DFT results

WIrB4 (P-6m2); time-dependent r²SCAN; energy of the dominant peak in the electron energy-loss spectrum from time-dependent DFT 26.4 eV
Re7Ir (P-6m2); time-dependent r²SCAN; energy of the dominant peak in the electron energy-loss spectrum from time-dependent DFT 29.0 eV
Ba2GaAl3S8 (Pm); time-dependent r²SCAN; energy of the dominant peak in the electron energy-loss spectrum from time-dependent DFT 20.5 eV
Si3C4P (P-43m); time-dependent r²SCAN; energy of the dominant peak in the electron energy-loss spectrum from time-dependent DFT 23.1 eV
VS (P63/mmc); time-dependent r²SCAN; energy of the dominant peak in the electron energy-loss spectrum from time-dependent DFT 22.4 eV
Re8OsPt (P-3m1); time-dependent r²SCAN; energy of the dominant peak in the electron energy-loss spectrum from time-dependent DFT 29.2 eV
Re2OsIr (Pmm2); time-dependent r²SCAN; energy of the dominant peak in the electron energy-loss spectrum from time-dependent DFT 30.4 eV